DFT results

W4S3Te5 (space group Cm); HSE06; theoretical band gap 1.06 eV
MnRhNiAl (space group F-43m), (110) slab, 8.3 Å thick film; PBEsol; surface energy 2.03 J/m2
Co8Cu (space group I4/mmm), (001) slab, 5.2 Å thick film; r2SCAN; work function 4.48 eV
Y3Ru2Zn (space group P4/mmm); HSE06; theoretical band gap 0.00 eV
Fe5Co4 (space group I4/mmm); PBEsol; lattice constant a 8.409 Å; lattice constant c 2.793 Å; density 8.659 g/cm³; mean distance to the nearest neighbour 2.416 Å; shortest distance between two atoms 2.412 Å
Ca2AsH (space group P4/nmm), (100) slab, 4.4 Å thick film; r2SCAN; theoretical band gap 2.28 eV
VSn (space group I4/mmm), (001) slab, 14.8 Å thick film; r2SCAN; density of states within about 0.2 eV of the Fermi level 0.579 states/eV per atom
Mn3Pt5 (space group P2/m), neutral hydrogen interstitial (H_i), simulation box of 32 atoms; PBEsol; largest shift of a host atom 0.070 Å
Ta2W5MoN8 (space group P1), neutral nitrogen vacancy (V_N) (site 3 of 8), 32-atom supercell, elemental reference states; r2SCAN; formation energy 0.04 eV
Hf2ZrC3 (space group I4/mmm), (110) slab, 6.9 Å thick film; PBEsol; surface energy 1.95 J/m2
Mo2Ir3B5 (space group Imm2), neutral boron vacancy (V_B) (site 3 of 3), 50-atom supercell, elemental reference states; rev-vdW-DF2 (remark: doubtful: it includes the strain energy of another functional's geometry); formation energy 2.43 eV
Rb2In2As2O (space group C2/m), (010) slab, 4.3 Å thick film; HSE06; theoretical smallest direct gap 1.308 eV